DFT results

Task: estimate the DFT-PBEsol result for the Se$_{\mathrm{Te}}^{0}$ defect (next to 2 Bi and 1 Sc) in a sheet of BiScSeTe$_2$ (20 atoms per supercell).
Answer: thickness d from the bottommost to the topmost atom 7.061 Å, average nearest-neighbor outward relaxation at the defect site -0.027 Å and largest atomic shift in the host crystal 0.087 Å

Q: What does DFT-PBEsol give for the Cd$_{\mathrm{In}}$ defect (site 4 of 4) in a sheet of ordered InSe$_{0.75}$S$_{0.25}$ (doped with 6.25% cadmium)?
A: The thickness d from the bottommost to the topmost atom is 5.412 Å, the average distance from the impurity site to the 4 nearest atoms is 2.663 Å and the per-atom area change ΔA/A$_0$ is 1.206 %.

Task: estimate the DFT (LDA) result for the Fe$_{\mathrm{Mo}}$ defect in a sheet of MoS$_2$ (doped with 8.33% iron).
Answer: thickness d from the bottommost to the topmost atom 3.123 Å, average distance from the impurity site to the 6 nearest atoms 2.251 Å and per-atom area change ΔA/A$_0$ -0.350 %

Q: What does DFT-PBE give for a neutral S vacancy (next to 2 Mo and 1 W) in a sheet of WMoS4 (36-atom cell)?
A: The thickness d from the bottommost to the topmost atom is 3.224 Å, the average nearest-neighbor outward relaxation at the defect site is -0.010 Å and the largest atomic shift in the host crystal is 0.087 Å.

Task: estimate the DFT-PBEsol result for In substituting for Cd in a sheet of CdCl2 (25% In).
Answer: thickness d from the bottommost to the topmost atom 2.926 Å, average distance from the impurity site to the 6 nearest atoms 2.749 Å and per-atom area change ΔA/A$_0$ 2.616 %

Q: What does DFT-PBEsol give for the I$_{\mathrm{S}}$ defect in a sheet of HfSSe (doped with 14.3% iodine)?
A: The thickness d from the bottommost to the topmost atom is 3.559 Å, the average distance from the impurity site to the 3 nearest atoms is 2.997 Å and the per-atom area change ΔA/A$_0$ is 0.518 %.

Q: What does DFT (LDA) give for S substituting for I (site 2 of 3) in a sheet of Mg4I3Br5 (16.7% S)?
A: The thickness d from the bottommost to the topmost atom is 3.652 Å, the average distance from the impurity site to the 3 nearest atoms is 2.449 Å and the per-atom area change ΔA/A$_0$ is -0.600 %.

Task: estimate the DFT-PBEsol result for a neutral Zr-on-Hf antisite in a sheet of HfZrSe4 (36-atom cell).
Answer: thickness d from the bottommost to the topmost atom 3.169 Å, average nearest-neighbor outward relaxation at the defect site 0.020 Å and largest atomic shift in the host crystal 0.021 Å

Q: What does DFT-PBEsol give for the V$_{\mathrm{Ta}}^{0}$ defect in a sheet of TaS$_2$ (36 atoms per supercell)?
A: The thickness d from the bottommost to the topmost atom is 3.289 Å, the average nearest-neighbor outward relaxation at the defect site is 0.138 Å and the largest atomic shift in the host crystal is 0.138 Å.

Q: What does DFT-PBEsol give for the V$_{\mathrm{Hf}}^{0}$ defect in a sheet of HfTe$_2$ (36 atoms per supercell)?
A: The thickness d from the bottommost to the topmost atom is 3.586 Å, the average nearest-neighbor outward relaxation at the defect site is -0.039 Å and the largest atomic shift in the host crystal is 0.072 Å.

Q: What does DFT-PBEsol give for a neutral S vacancy (next to 2 Ge and 1 Sn) in a sheet of Sn2GeS2Se4 (27-atom cell)?
A: The thickness d from the bottommost to the topmost atom is 3.558 Å, the average nearest-neighbor outward relaxation at the defect site is 0.207 Å and the largest atomic shift in the host crystal is 0.400 Å.

Q: What does DFT-PBE give for a thin film exposing the (111) face of SrH$_2$ (thickness of about 10 Å, with substitution of the outermost H by Cl)?
A: The thickness d from the bottommost to the topmost atom is 9.934 Å and the substituent–host NN distance in the slab is 2.855 Å.

Q: What does DFT-PBE give for the S$_{\mathrm{Se}}^{0}$ defect in a sheet of Mo$_3$Se$_2$S$_4$ (36 atoms per supercell)?
A: The thickness d from the bottommost to the topmost atom is 3.457 Å, the average nearest-neighbor outward relaxation at the defect site is -0.005 Å and the largest atomic shift in the host crystal is 0.048 Å.

Q: What does DFT-PBEsol give for a neutral Ge vacancy in a sheet of GeSSe (under -1% of biaxial strain in its plane, 36-atom cell)?
A: The thickness d from the bottommost to the topmost atom is 3.509 Å, the average nearest-neighbor outward relaxation at the defect site is -0.124 Å and the largest atomic shift in the host crystal is 0.806 Å.

Task: estimate the DFT-PBE result for Cd substituting for Tl in a sheet of TlGaSSe (25% Cd).
Answer: thickness d from the bottommost to the topmost atom 5.253 Å, average distance from the impurity site to the 4 nearest atoms 2.637 Å and per-atom area change ΔA/A$_0$ -4.268 %

Task: estimate the DFT-PBEsol result for the Sb$_{\mathrm{Sn}}$ defect in a sheet of HfSnS$_2$Se$_2$ (doped with 16.7% antimony).
Answer: thickness d from the bottommost to the topmost atom 3.259 Å, average distance from the impurity site to the 6 nearest atoms 2.658 Å and per-atom area change ΔA/A$_0$ 0.123 %

Q: What does DFT-PBEsol give for the S$_{\mathrm{I}}$ defect in a sheet of CdI$_2$ (doped with 12.5% sulfur, biaxially strained in-plane by +1%)?
A: The thickness d from the bottommost to the topmost atom is 3.441 Å, the average distance from the impurity site to the 3 nearest atoms is 2.587 Å and the per-atom area change ΔA/A$_0$ is 0.000 %.

Q: What does DFT-PBE give for a neutral Al vacancy (next to 1 In and 3 Se) in a sheet of Al2InGaSe4 (32-atom cell)?
A: The thickness d from the bottommost to the topmost atom is 5.203 Å, the average nearest-neighbor outward relaxation at the defect site is -0.546 Å and the largest atomic shift in the host crystal is 1.207 Å.